{"formula": "α-cristobalite SiO2(101) with a single-silanol density of 4.9 nm⁻²", "case": "band of the O-H stretch of weakly hydrogen-bonded OH bonded to Si (the higher in wavenumber of 2 such; 2 modes per cell) at the reacting site before the step O-H* + Mo(NMe2)4 → O-Mo(NMe2)3* + HNMe2, cell area 1.6 nm²", "xc": "PBEsol", "remark": "such values missed their lab check in r2SCAN+rVV10", "intensity-weighted harmonic frequency ΣI_iω_i/ΣI_i [cm⁻¹]": 3589}